First-principles data

Formula, Symmetry, Case, Method, Remark, Energy relative to the R-3m order with 40% unlike pairs [meV/atom]
SrBi2S4, "R3m, No. 160", R3m order with 10% unlike pairs, r²SCAN, doubtful: it includes the strain energy of another functional's geometry, 127.1